formula	space group	case	theory	remark	ionization potential (IP) [eV]
(11-20)-oriented GeSnSSe surface	R3m	8.0 Å thick layer	DFT-r2SCAN	-	4.99
InSc2N3	-	(001) thin film, approximately 10 Å thick, {110} in cubic notation	DFT-HSE06	-	4.17
ScInN2	P4/mmm	(110) surface, 4.6 Å film	r²SCAN+SOC	-	3.93
GaInSSe	P-3m1	two-dimensional crystal, 1 ML	PBE+D3(BJ)	-	5.86
(001)-oriented beta-Ga2O3 surface	C2/m	11.3 Å thick layer	HSE06@PBE	-	8.17
(010)-oriented SnSi2Ge3 surface	Imm2	6.1 Å film with H-terminated surfaces	DFT (LDA)	-	4.14
Cs2PtC2	P-3m1	(11-20) surface, 8.6 Å film	DFT-PBE	-	2.07
(10-10)-oriented RbCs5Cl6 surface	P-3m1	8.4 Å thick layer	DFT-PBEsol	-	5.38
(11-20)-oriented LiSbTe2 surface	P-3m1	8.5 Å thick layer	HSE06@PBE	-	4.86
(11-20)-oriented GaLiSe2 surface	R3m	6.1 Å thick layer	optB88-vdW	-	5.85
(100)-oriented SnGe surface	Pmma	8.6 Å film with H-terminated surfaces	DFT-PBEsol	-	4.43
MoSSe	-	two-dimensional crystal	DFT-PBEsol	doubtful	5.43
InTe	P63/mmc	two-dimensional crystal, number of layers: 2	HSE06@PBE	-	5.36
Ge3N4	-	(0001) film, about 8 Å thick	DFT-PBEsol	-	5.97
(001)-oriented Si-I surface	-	8.2 Å film with H-terminated surfaces	WC	-	5.14
2H-WTe2	P63/mmc	two-dimensional crystal, 1 ML	DFT (LDA)	-	4.94